Relaxed structures from a DFT study of Mg in place of Zn paired with a vacancy of O at the 180° domain wall on (21-30) in wurtzite ZnO

They can include metastable forms and reference structures, such as a clean host or a free molecule. Learned potentials proposed many of the starting structures, and made any amorphous part.

The defect with the wall at one place (MgO107Zn107), relaxed in r2SCAN+rVV10:
215
Lattice="10.3901 0 0 0 8.5351 0 -0.0003 3.0373 28.6637" pbc="T T T"
O 2.854 0.237 0.388
O 8.05 0.238 0.388
Zn 4.884 0.255 0.4
Zn 10.08 0.254 0.403
Zn 2.286 2.047 0.76
Zn 7.482 2.048 0.76
O 0.256 2.068 0.758
O 5.452 2.067 0.752
O 2.851 5.729 1.464
Zn 4.878 5.737 1.48
O 8.047 5.729 1.465
Zn 10.073 5.736 1.485
O 0.276 7.564 1.803
Zn 2.251 7.553 1.787
O 5.471 7.563 1.797
Zn 7.447 7.553 1.786
O 2.87 2.678 2.508
Zn 4.844 2.682 2.501
O 8.067 2.677 2.508
Zn 10.04 2.68 2.51
O 0.273 4.507 2.873
Zn 2.247 4.508 2.859
O 5.469 4.507 2.866
Zn 7.444 4.507 2.858
O 2.866 8.164 3.559
Zn 4.838 8.17 3.563
O 8.063 8.164 3.556
Zn 10.034 8.169 3.57
O 0.269 1.462 3.928
Zn 2.241 1.456 3.919
O 5.465 1.463 3.915
Zn 7.438 1.456 3.92
O 2.866 5.112 4.627
Zn 4.838 5.114 4.63
O 8.062 5.11 4.626
Zn 10.035 5.113 4.641
O 0.269 6.947 4.977
Zn 2.243 6.945 4.969
O 5.464 6.946 4.966
Zn 7.439 6.943 4.965
O 2.865 2.063 5.681
Zn 4.839 2.065 5.678
O 8.063 2.06 5.681
Zn 10.036 2.06 5.698
O 0.267 3.893 6.049
Zn 2.24 3.893 6.037
O 5.465 3.894 6.033
Zn 7.439 3.89 6.035
O 8.062 7.547 6.728
O 2.864 7.552 6.735
Zn 4.839 7.553 6.73
Zn 10.035 7.551 6.745
O 0.265 0.846 7.118
Zn 2.238 0.846 7.092
O 5.466 0.846 7.084
Zn 7.441 0.841 7.094
O 2.867 4.498 7.799
Zn 4.841 4.498 7.798
O 8.06 4.492 7.8
Zn 10.034 4.49 7.82
O 0.271 6.326 8.148
Zn 2.244 6.329 8.142
O 5.457 6.332 8.137
Zn 7.429 6.325 8.129
Zn 4.841 1.453 8.845
O 8.066 1.443 8.855
Zn 10.038 1.448 8.896
O 2.866 1.453 8.853
O 0.27 3.281 9.237
Zn 2.241 3.281 9.209
O 5.46 3.281 9.208
Zn 7.433 3.268 9.207
O 2.858 6.932 9.913
Zn 4.833 6.936 9.905
O 8.067 6.928 9.886
Zn 10.039 6.917 9.915
O 5.483 8.76 10.242
O 0.267 8.749 10.304
Zn 2.239 8.763 10.259
Zn 7.458 8.751 10.269
O 2.857 3.912 10.975
Zn 4.835 3.904 10.975
O 8.075 3.871 10.968
Zn 10.049 3.861 11.028
Zn 2.219 5.725 11.311
O 5.456 5.719 11.29
Zn 7.482 5.695 11.27
O 0.202 5.715 11.353
O 2.883 9.405 11.983
Zn 4.907 9.416 11.977
O 8.074 9.354 12.019
Zn 10.117 9.22 12.136
Zn 2.269 2.657 12.347
O 0.236 2.564 12.39
Zn 7.506 2.629 12.36
O 5.475 2.684 12.354
O 7.519 6.344 13.131
Zn 5.508 6.368 13.14
Zn 0.188 6.65 13.126
O 2.224 6.403 13.157
Zn 8.325 8.06 13.49
Zn 2.922 8.167 13.503
O 4.924 8.168 13.498
O 2.324 3.321 14.196
Zn 5.497 3.324 14.207
O 7.527 3.309 14.204
Zn 0.297 3.379 14.191
O 4.878 5.14 14.524
Zn 8.145 5.123 14.516
Zn 2.896 5.157 14.498
O 10.118 5.22 14.475
Mg 0.329 8.819 15.238
O 2.273 8.808 15.23
Zn 5.615 8.79 15.203
O 7.6 8.761 15.184
Zn 2.956 2.09 15.57
O 4.931 2.063 15.584
Zn 8.142 2.085 15.577
O 10.117 2.1 15.566
Zn 5.535 5.747 16.279
O 7.509 5.733 16.284
Zn 0.351 5.758 16.27
O 2.323 5.761 16.29
Zn 2.964 7.589 16.624
O 4.938 7.59 16.622
O 10.118 7.593 16.622
Zn 8.143 7.549 16.652
Zn 0.353 2.705 17.338
O 2.326 2.694 17.34
Zn 5.543 2.689 17.348
O 7.517 2.677 17.344
Zn 2.945 4.528 17.684
O 4.92 4.521 17.688
Zn 8.136 4.512 17.688
O 10.112 4.534 17.675
Zn 0.353 8.175 18.398
O 2.327 8.18 18.391
Zn 5.541 8.18 18.398
O 7.517 8.175 18.399
O 10.12 10.011 18.744
Zn 2.945 10.012 18.753
O 4.919 10.008 18.757
Zn 8.146 10.002 18.758
Zn 0.347 5.128 19.447
O 2.32 5.128 19.451
Zn 5.542 5.127 19.453
O 7.517 5.123 19.452
Zn 2.944 6.958 19.804
O 4.919 6.958 19.805
Zn 8.139 6.953 19.811
O 10.113 6.96 19.804
Zn 0.347 10.612 20.514
O 2.32 10.612 20.517
Zn 5.542 10.612 20.521
O 7.517 10.609 20.517
Zn 2.943 3.909 20.862
O 4.918 3.909 20.863
Zn 8.139 3.906 20.865
O 10.113 3.91 20.858
Zn 0.346 7.563 21.571
O 2.32 7.562 21.568
Zn 5.539 7.563 21.571
O 7.514 7.56 21.571
Zn 2.942 9.392 21.927
O 4.917 9.393 21.928
Zn 8.138 9.39 21.93
O 10.112 9.394 21.925
Zn 0.344 4.513 22.625
O 2.317 4.513 22.625
Zn 5.539 4.514 22.629
O 7.513 4.512 22.625
Zn 2.941 6.343 22.981
O 4.915 6.344 22.981
Zn 8.136 6.341 22.983
O 10.11 6.344 22.98
Zn 0.342 9.997 23.694
O 2.316 9.995 23.69
Zn 5.537 9.997 23.696
O 7.511 9.995 23.692
Zn 2.941 3.292 24.032
O 4.913 3.295 24.036
Zn 8.137 3.292 24.033
O 10.109 3.296 24.035
Zn 0.342 6.95 24.745
O 2.315 6.944 24.743
O 7.51 6.944 24.744
Zn 5.537 6.95 24.745
Zn 2.94 8.772 25.098
O 4.912 8.777 25.103
Zn 8.136 8.771 25.099
O 10.108 8.778 25.102
Zn 0.335 3.899 25.806
O 2.309 3.899 25.794
Zn 5.53 3.899 25.807
O 7.505 3.899 25.795
Zn 2.934 5.725 26.161
O 4.907 5.729 26.154
Zn 8.129 5.725 26.162
O 10.103 5.729 26.155
Zn 0.33 9.388 26.878
O 2.306 9.378 26.862
Zn 5.526 9.388 26.878
O 7.502 9.378 26.863
Zn 2.898 11.204 27.183
O 4.925 11.213 27.197
Zn 8.094 11.205 27.183
O 10.122 11.213 27.199
O 2.324 6.338 27.909
O 7.52 6.34 27.909
Zn 0.294 6.358 27.907
Zn 5.491 6.36 27.904
Zn 2.891 8.152 28.263
O 4.92 8.169 28.273
Zn 8.088 8.153 28.264
O 10.118 8.169 28.276

The defect with the wall at one place (MgO107Zn107), relaxed in r2SCAN+rVV10:
215
Lattice="10.3901 0 0 0 8.5351 0 -0.0003 3.0373 28.6637" pbc="T T T"
O 2.856 0.237 0.388
O 8.053 0.239 0.39
Zn 4.886 0.252 0.401
Zn 10.082 0.253 0.404
Zn 2.29 2.048 0.76
Zn 7.485 2.048 0.763
O 0.26 2.066 0.759
O 5.455 2.065 0.755
O 2.855 5.729 1.463
Zn 4.883 5.735 1.479
O 8.052 5.73 1.465
Zn 10.078 5.735 1.484
O 0.281 7.562 1.803
Zn 2.257 7.553 1.788
O 5.476 7.562 1.799
Zn 7.452 7.554 1.789
O 2.878 2.677 2.508
Zn 4.852 2.68 2.506
O 8.074 2.678 2.51
Zn 10.047 2.679 2.511
O 0.282 4.507 2.871
Zn 2.256 4.507 2.857
O 5.477 4.507 2.864
Zn 7.452 4.508 2.858
O 2.877 8.164 3.558
Zn 4.849 8.169 3.566
O 8.073 8.165 3.558
Zn 10.044 8.169 3.572
O 0.28 1.462 3.928
Zn 2.253 1.456 3.921
O 5.476 1.462 3.919
Zn 7.45 1.457 3.923
O 2.88 5.112 4.623
Zn 4.852 5.116 4.63
O 8.076 5.113 4.623
Zn 10.048 5.115 4.638
O 0.283 6.948 4.978
Zn 2.257 6.945 4.969
O 5.479 6.947 4.97
Zn 7.454 6.946 4.97
O 2.883 2.061 5.681
Zn 4.857 2.063 5.686
O 8.079 2.063 5.682
Zn 10.052 2.06 5.698
O 0.285 3.893 6.042
Zn 2.258 3.892 6.031
O 5.482 3.894 6.031
Zn 7.456 3.894 6.033
O 2.885 7.551 6.732
Zn 4.859 7.554 6.736
O 8.082 7.553 6.731
Zn 10.056 7.554 6.748
O 0.285 0.849 7.118
Zn 2.259 0.844 7.094
O 5.485 0.846 7.096
Zn 7.461 0.846 7.098
O 2.888 4.495 7.792
Zn 4.861 4.501 7.795
O 8.084 4.502 7.792
Zn 10.058 4.492 7.812
Zn 2.266 6.326 8.139
O 5.485 6.332 8.142
Zn 7.46 6.333 8.141
O 0.293 6.326 8.152
O 2.897 1.446 8.856
Zn 4.874 1.449 8.866
Zn 10.058 1.446 8.9
O 8.083 1.455 8.859
O 0.293 3.283 9.228
Zn 2.263 3.276 9.197
O 5.487 3.286 9.204
Zn 7.46 3.286 9.201
O 2.898 6.923 9.902
Zn 4.873 6.941 9.907
O 8.086 6.941 9.897
Zn 10.059 6.917 9.919
Zn 2.26 8.748 10.24
O 0.29 8.748 10.294
O 5.499 8.767 10.279
Zn 7.479 8.769 10.276
O 2.898 3.881 10.964
Zn 4.876 3.893 10.974
O 8.09 3.9 10.96
Zn 10.063 3.862 11.015
Zn 2.252 5.701 11.306
O 5.501 5.723 11.325
Zn 7.48 5.727 11.323
O 0.282 5.706 11.354
O 2.863 9.34 12.03
Zn 4.83 9.377 12.038
O 8.172 9.376 12.023
Zn 10.158 9.183 12.176
Zn 2.276 2.638 12.323
O 5.49 2.649 12.344
Zn 7.525 2.646 12.334
O 0.248 2.565 12.37
O 2.844 6.387 13.044
Zn 4.859 6.399 13.038
O 8.149 6.408 13.025
Zn 10.173 6.638 13.045
Zn 1.99 8.112 13.297
O 5.492 8.177 13.424
Zn 7.485 8.177 13.392
O 2.322 3.302 14.172
Zn 5.503 3.324 14.185
O 7.535 3.34 14.18
Zn 0.295 3.374 14.167
Zn 2.881 5.111 14.539
O 4.908 5.123 14.537
Zn 8.155 5.144 14.515
O 10.182 5.219 14.484
O 2.21 8.774 15.178
Mg 0.253 8.836 15.293
Zn 5.536 8.808 15.276
O 7.578 8.813 15.259
Zn 2.916 2.042 15.531
O 4.892 2.081 15.577
Zn 8.119 2.128 15.581
O 10.095 2.128 15.567
O 2.308 5.746 16.292
Zn 5.529 5.747 16.27
O 7.506 5.742 16.267
Zn 0.337 5.755 16.283
Zn 2.917 7.588 16.58
O 4.892 7.577 16.635
O 10.089 7.58 16.644
Zn 8.116 7.56 16.661
Zn 0.341 2.715 17.341
O 2.313 2.679 17.313
Zn 5.517 2.699 17.344
O 7.49 2.701 17.352
Zn 2.936 4.511 17.684
O 4.908 4.532 17.691
Zn 8.119 4.529 17.693
O 10.094 4.536 17.688
Zn 0.336 8.175 18.412
O 2.309 8.173 18.371
Zn 5.515 8.178 18.407
O 7.49 8.178 18.413
Zn 2.925 10.005 18.738
O 10.1 10.014 18.738
O 4.899 10.011 18.751
Zn 8.123 10.009 18.75
O 2.305 5.121 19.446
Zn 0.333 5.13 19.456
Zn 5.526 5.129 19.458
O 7.501 5.132 19.457
Zn 2.925 6.956 19.791
O 4.898 6.957 19.812
Zn 8.123 6.96 19.82
O 10.098 6.96 19.814
Zn 0.33 10.612 20.511
O 2.304 10.608 20.505
Zn 5.527 10.612 20.515
O 7.502 10.611 20.516
Zn 2.929 3.905 20.859
O 4.903 3.908 20.865
Zn 8.124 3.908 20.864
O 10.098 3.909 20.862
Zn 0.334 7.564 21.579
O 2.307 7.559 21.56
Zn 5.524 7.564 21.576
O 7.499 7.563 21.58
Zn 2.929 9.391 21.919
O 4.903 9.395 21.926
Zn 8.124 9.394 21.929
O 10.099 9.396 21.924
Zn 0.333 4.512 22.628
O 2.306 4.51 22.622
Zn 5.527 4.513 22.629
O 7.501 4.512 22.627
Zn 2.929 6.341 22.976
O 4.903 6.342 22.983
Zn 8.126 6.341 22.987
O 10.1 6.342 22.984
Zn 0.332 9.998 23.693
O 2.307 9.993 23.685
Zn 5.526 9.997 23.694
O 7.501 9.996 23.693
Zn 2.932 3.291 24.031
O 4.904 3.295 24.038
Zn 8.127 3.292 24.035
O 10.1 3.295 24.037
Zn 0.335 6.949 24.748
O 2.308 6.943 24.741
Zn 5.529 6.949 24.747
O 7.502 6.943 24.748
Zn 2.933 8.771 25.094
O 4.905 8.777 25.102
Zn 8.129 8.772 25.099
O 10.101 8.777 25.102
Zn 0.33 3.898 25.808
O 2.304 3.898 25.794
Zn 5.525 3.898 25.807
O 7.499 3.899 25.797
Zn 2.929 5.725 26.16
O 4.902 5.727 26.156
Zn 8.124 5.725 26.165
O 10.098 5.728 26.157
Zn 0.327 9.387 26.877
O 2.303 9.377 26.86
Zn 5.522 9.387 26.876
O 7.498 9.378 26.864
Zn 2.895 11.204 27.183
O 4.922 11.21 27.198
Zn 8.091 11.205 27.186
O 10.119 11.211 27.2
O 2.323 6.339 27.908
O 7.519 6.34 27.911
Zn 0.293 6.357 27.909
Zn 5.489 6.356 27.907
Zn 2.891 8.152 28.262
O 4.92 8.167 28.272
Zn 8.087 8.153 28.265
O 10.117 8.168 28.275

The defect with the wall at one place (MgO107Zn107), relaxed in r2SCAN+rVV10:
215
Lattice="10.3901 0 0 0 8.5351 0 -0.0003 3.0373 28.6637" pbc="T T T"
O 2.858 0.238 0.39
O 8.054 0.239 0.394
Zn 4.888 0.252 0.404
Zn 10.084 0.253 0.407
Zn 2.291 2.048 0.761
Zn 7.486 2.049 0.764
O 0.262 2.066 0.76
O 5.456 2.064 0.756
O 2.857 5.73 1.465
Zn 4.884 5.736 1.482
O 8.053 5.731 1.468
Zn 10.08 5.736 1.486
O 0.283 7.563 1.806
Zn 2.259 7.554 1.79
O 5.478 7.562 1.802
Zn 7.454 7.555 1.793
O 2.88 2.679 2.508
Zn 4.853 2.682 2.506
O 8.076 2.68 2.511
Zn 10.049 2.681 2.512
O 0.284 4.508 2.873
Zn 2.258 4.509 2.86
O 5.479 4.508 2.867
Zn 7.454 4.509 2.862
O 2.88 8.166 3.56
Zn 4.852 8.171 3.569
O 8.075 8.167 3.562
Zn 10.046 8.171 3.574
O 0.283 1.464 3.928
Zn 2.255 1.458 3.921
O 5.479 1.464 3.92
Zn 7.452 1.459 3.924
O 2.883 5.115 4.625
Zn 4.855 5.118 4.632
O 8.078 5.115 4.626
Zn 10.05 5.117 4.64
Zn 2.26 6.947 4.971
O 5.482 6.949 4.973
Zn 7.457 6.947 4.974
O 0.286 6.95 4.98
O 2.885 2.066 5.68
Zn 4.859 2.068 5.685
O 8.082 2.067 5.682
Zn 10.055 2.064 5.698
O 0.289 3.897 6.045
Zn 2.262 3.896 6.035
O 5.485 3.898 6.036
Zn 7.459 3.897 6.038
O 2.889 7.554 6.733
Zn 4.863 7.556 6.739
O 8.086 7.554 6.736
Zn 10.059 7.556 6.749
Zn 2.263 0.848 7.091
O 5.489 0.849 7.093
Zn 7.464 0.848 7.096
O 0.29 0.852 7.116
O 2.893 4.501 7.795
Zn 4.866 4.506 7.8
O 8.089 4.507 7.796
Zn 10.063 4.498 7.814
Zn 2.272 6.332 8.142
O 5.491 6.337 8.147
Zn 7.465 6.337 8.149
O 0.298 6.332 8.154
Zn 10.062 1.45 8.896
O 2.902 1.453 8.85
Zn 4.878 1.454 8.861
O 8.089 1.459 8.855
O 0.299 3.285 9.229
Zn 2.271 3.281 9.204
O 5.493 3.288 9.207
Zn 7.468 3.29 9.207
O 2.907 6.935 9.904
Zn 4.885 6.945 9.917
O 8.093 6.943 9.909
Zn 10.067 6.926 9.921
Zn 2.266 8.762 10.239
O 0.296 8.759 10.296
O 5.509 8.777 10.274
Zn 7.488 8.777 10.274
O 2.901 3.882 10.968
Zn 4.879 3.9 10.971
O 8.093 3.895 10.966
Zn 10.065 3.865 11.008
O 0.29 5.711 11.347
Zn 2.261 5.705 11.294
O 5.508 5.727 11.33
Zn 7.488 5.725 11.329
O 2.872 9.356 12.024
Zn 4.837 9.375 12.03
O 8.178 9.382 12.02
Zn 10.163 9.181 12.18
O 0.281 2.579 12.391
Zn 2.253 2.656 12.364
O 5.505 2.658 12.367
Zn 7.485 2.651 12.362
O 2.871 6.378 13.053
Zn 4.837 6.373 13.073
O 8.174 6.377 13.063
Zn 10.163 6.618 13.06
Zn 2.007 8.123 13.278
O 5.502 8.168 13.405
Zn 7.495 8.17 13.374
O 2.869 3.319 14.093
Zn 4.903 3.333 14.093
O 8.056 3.34 14.097
Zn 10.08 3.399 14.069
Zn 2.284 5.126 14.431
O 0.252 5.226 14.406
Zn 7.515 5.163 14.434
O 5.477 5.142 14.45
O 2.21 8.764 15.165
O 7.577 8.802 15.247
Mg 0.253 8.83 15.276
Zn 5.534 8.802 15.255
Zn 2.881 2.019 15.565
O 4.908 2.058 15.599
Zn 8.092 2.104 15.609
O 10.123 2.114 15.579
O 2.32 5.74 16.297
Zn 5.49 5.749 16.315
O 7.516 5.749 16.314
Zn 0.293 5.752 16.307
Zn 2.911 7.575 16.573
O 4.887 7.58 16.63
O 10.091 7.58 16.639
Zn 8.116 7.56 16.66
Zn 0.334 2.706 17.338
O 2.308 2.674 17.321
Zn 5.515 2.691 17.343
O 7.489 2.696 17.359
Zn 2.924 4.509 17.679
O 4.898 4.519 17.702
Zn 8.118 4.524 17.702
O 10.094 4.528 17.698
Zn 0.337 8.176 18.41
O 2.31 8.171 18.367
Zn 5.516 8.179 18.404
O 7.489 8.181 18.415
Zn 2.927 9.999 18.747
O 10.1 10.011 18.747
O 4.9 10.008 18.76
Zn 8.125 10.006 18.762
O 2.306 5.117 19.45
Zn 0.335 5.128 19.465
Zn 5.526 5.125 19.466
O 7.499 5.126 19.469
Zn 2.925 6.953 19.787
O 4.899 6.955 19.809
Zn 8.121 6.957 19.818
O 10.097 6.958 19.811
Zn 0.331 10.61 20.517
O 2.305 10.605 20.51
Zn 5.528 10.609 20.522
O 7.502 10.61 20.524
Zn 2.93 3.902 20.863
O 4.903 3.904 20.871
Zn 8.126 3.905 20.874
O 10.099 3.906 20.868
Zn 0.334 7.561 21.577
O 2.308 7.556 21.558
Zn 5.525 7.56 21.574
O 7.499 7.56 21.58
Zn 2.93 9.387 21.923
O 4.903 9.39 21.931
Zn 8.126 9.389 21.934
O 10.1 9.392 21.929
Zn 0.334 4.51 22.634
O 2.307 4.508 22.626
Zn 5.528 4.51 22.635
O 7.502 4.51 22.636
Zn 2.93 6.34 22.976
O 4.904 6.341 22.984
Zn 8.126 6.34 22.989
O 10.101 6.341 22.985
Zn 0.333 9.995 23.697
O 2.308 9.991 23.688
Zn 5.527 9.994 23.698
O 7.502 9.993 23.697
Zn 2.933 3.288 24.034
O 4.905 3.292 24.042
Zn 8.129 3.289 24.041
O 10.101 3.292 24.042
Zn 0.336 6.947 24.749
O 2.309 6.941 24.741
Zn 5.529 6.947 24.747
O 7.503 6.942 24.751
Zn 2.934 8.769 25.098
O 4.906 8.774 25.106
Zn 8.13 8.77 25.103
O 10.102 8.775 25.106
Zn 0.331 3.896 25.811
O 2.305 3.897 25.797
Zn 5.526 3.896 25.811
O 7.5 3.898 25.802
Zn 2.93 5.724 26.161
O 4.903 5.726 26.157
Zn 8.126 5.723 26.167
O 10.099 5.726 26.159
Zn 0.329 9.386 26.88
O 2.304 9.376 26.863
Zn 5.524 9.385 26.879
O 7.5 9.377 26.867
Zn 2.897 11.203 27.185
O 4.924 11.209 27.201
Zn 8.092 11.203 27.19
O 10.12 11.21 27.203
O 2.324 6.339 27.909
O 7.52 6.34 27.913
Zn 0.295 6.356 27.91
Zn 5.49 6.356 27.907
Zn 2.892 8.152 28.264
O 4.922 8.166 28.275
Zn 8.088 8.152 28.268
O 10.118 8.167 28.278

The defect with the wall at one place (MgO107Zn107), relaxed in r2SCAN+rVV10:
215
Lattice="10.3901 0 0 0 8.5351 0 -0.0003 3.0373 28.6637" pbc="T T T"
O 2.861 0.239 0.39
O 8.056 0.24 0.391
Zn 4.891 0.254 0.401
Zn 10.085 0.254 0.404
Zn 2.293 2.049 0.763
O 0.264 2.066 0.761
O 5.459 2.066 0.756
Zn 7.489 2.05 0.763
O 2.861 5.731 1.467
Zn 4.888 5.737 1.482
O 8.056 5.732 1.467
Zn 10.082 5.737 1.486
O 0.286 7.564 1.804
Zn 2.261 7.555 1.789
O 5.481 7.564 1.8
Zn 7.457 7.556 1.791
O 2.883 2.68 2.51
Zn 4.856 2.683 2.505
O 8.078 2.681 2.511
Zn 10.051 2.682 2.512
O 0.286 4.509 2.873
Zn 2.26 4.51 2.861
O 5.482 4.509 2.867
Zn 7.456 4.51 2.862
O 2.882 8.168 3.558
Zn 4.854 8.173 3.566
O 8.077 8.169 3.56
Zn 10.049 8.173 3.571
O 0.285 1.465 3.929
Zn 2.258 1.459 3.923
O 5.481 1.465 3.92
Zn 7.454 1.46 3.925
O 2.884 5.116 4.626
Zn 4.857 5.119 4.632
O 8.08 5.117 4.627
Zn 10.052 5.119 4.64
Zn 2.262 6.949 4.969
Zn 7.459 6.95 4.972
O 0.288 6.952 4.978
O 5.484 6.951 4.97
O 2.887 2.067 5.683
Zn 4.861 2.069 5.685
O 8.083 2.068 5.684
Zn 10.057 2.066 5.698
O 0.29 3.898 6.045
Zn 2.263 3.897 6.036
O 5.487 3.899 6.035
Zn 7.461 3.898 6.039
O 2.89 7.558 6.731
Zn 4.864 7.559 6.735
O 8.086 7.558 6.734
Zn 10.06 7.56 6.745
O 0.29 0.854 7.117
Zn 2.264 0.851 7.096
O 5.49 0.852 7.094
Zn 7.465 0.851 7.101
O 2.892 4.502 7.797
Zn 4.866 4.507 7.798
O 8.089 4.507 7.798
Zn 10.063 4.499 7.813
O 0.298 6.334 8.148
Zn 2.272 6.335 8.137
O 5.491 6.338 8.141
Zn 7.464 6.338 8.144
O 2.9 1.455 8.858
Zn 4.877 1.458 8.861
O 8.087 1.461 8.861
Zn 10.061 1.456 8.894
O 0.298 3.29 9.231
Zn 2.271 3.285 9.209
O 5.493 3.292 9.208
Zn 7.467 3.293 9.212
O 2.906 6.94 9.897
Zn 4.882 6.947 9.907
O 8.089 6.946 9.903
Zn 10.062 6.93 9.911
O 0.293 8.76 10.293
Zn 2.266 8.763 10.251
O 5.506 8.777 10.274
Zn 7.488 8.778 10.284
O 2.9 3.89 10.974
Zn 4.881 3.902 10.974
O 8.09 3.901 10.975
Zn 10.064 3.873 11.011
O 0.287 5.721 11.339
Zn 2.259 5.719 11.291
O 5.506 5.734 11.322
Zn 7.487 5.736 11.33
O 2.856 9.351 12.039
Zn 4.823 9.381 12.017
O 8.165 9.369 12.035
Zn 10.155 9.203 12.158
O 0.277 2.591 12.389
Zn 7.483 2.647 12.359
Zn 2.249 2.658 12.359
O 5.503 2.658 12.364
O 2.857 6.394 13.049
Zn 4.824 6.367 13.06
O 8.166 6.392 13.062
Zn 10.158 6.596 13.057
Zn 1.959 8.143 13.348
O 5.486 8.177 13.425
Zn 7.44 8.18 13.431
O 2.897 3.313 14.105
Zn 4.878 3.318 14.114
O 8.073 3.311 14.122
Zn 10.049 3.362 14.106
Zn 2.278 5.133 14.412
O 5.48 5.139 14.429
O 0.245 5.205 14.393
Zn 7.517 5.153 14.414
O 2.706 8.757 15.094
Zn 4.767 8.815 15.111
O 8.138 8.819 15.143
Mg 10.115 8.843 15.182
O 0.263 2.124 15.499
Zn 2.292 2.089 15.488
O 5.425 2.059 15.509
Zn 7.461 2.064 15.493
Zn 0.286 5.738 16.291
O 2.312 5.71 16.289
Zn 5.488 5.768 16.287
O 7.52 5.756 16.291
Zn 2.842 7.531 16.646
O 4.867 7.571 16.632
O 10.154 7.569 16.647
Zn 8.116 7.553 16.655
Zn 0.307 2.705 17.376
O 2.336 2.679 17.36
Zn 5.48 2.695 17.372
O 7.506 2.691 17.356
Zn 2.932 4.506 17.686
O 4.906 4.53 17.684
Zn 8.109 4.513 17.676
O 10.086 4.525 17.694
Zn 0.331 8.173 18.415
O 2.302 8.169 18.407
Zn 5.516 8.176 18.373
O 7.494 8.177 18.392
Zn 8.116 10.008 18.749
Zn 2.929 9.995 18.759
O 4.902 10 18.763
O 10.093 10.005 18.756
Zn 0.334 5.131 19.459
O 2.306 5.121 19.453
Zn 5.531 5.129 19.456
O 7.502 5.125 19.452
Zn 2.937 6.947 19.813
O 4.909 6.96 19.802
Zn 8.118 6.955 19.808
O 10.092 6.955 19.818
Zn 0.332 10.609 20.524
O 2.305 10.604 20.522
Zn 5.531 10.608 20.526
O 7.504 10.606 20.52
Zn 2.929 3.901 20.863
O 4.904 3.906 20.86
Zn 8.126 3.905 20.861
O 10.1 3.906 20.864
Zn 0.334 7.559 21.58
O 2.308 7.556 21.573
Zn 5.528 7.562 21.57
O 7.501 7.56 21.572
Zn 2.931 9.386 21.932
O 4.904 9.39 21.932
Zn 8.127 9.389 21.931
O 10.101 9.39 21.933
Zn 0.334 4.51 22.63
O 2.308 4.508 22.627
Zn 5.529 4.511 22.627
O 7.503 4.509 22.625
Zn 2.933 6.337 22.985
O 4.907 6.341 22.981
Zn 8.126 6.339 22.983
O 10.101 6.339 22.987
Zn 0.334 9.995 23.7
O 2.308 9.992 23.696
Zn 5.529 9.995 23.698
O 7.504 9.993 23.695
Zn 2.935 3.289 24.035
O 4.907 3.294 24.037
Zn 8.129 3.29 24.034
O 10.102 3.293 24.04
Zn 0.337 6.947 24.75
O 2.31 6.941 24.747
Zn 5.532 6.947 24.745
O 7.505 6.941 24.746
Zn 2.936 8.769 25.102
O 4.908 8.774 25.106
Zn 8.131 8.769 25.101
O 10.103 8.774 25.108
Zn 0.333 3.897 25.809
O 2.307 3.897 25.797
Zn 5.528 3.897 25.807
O 7.502 3.898 25.797
Zn 2.932 5.723 26.165
O 4.906 5.727 26.156
Zn 8.127 5.724 26.164
O 10.101 5.726 26.16
Zn 0.331 9.386 26.881
O 2.306 9.377 26.866
Zn 5.526 9.386 26.878
O 7.502 9.378 26.866
Zn 2.899 11.204 27.185
O 4.926 11.21 27.198
Zn 8.094 11.205 27.186
O 10.122 11.211 27.202
O 2.327 6.339 27.912
O 7.523 6.341 27.911
Zn 0.297 6.356 27.91
Zn 5.494 6.357 27.906
Zn 2.895 8.152 28.266
O 4.925 8.167 28.275
Zn 8.091 8.153 28.267
O 10.121 8.167 28.279
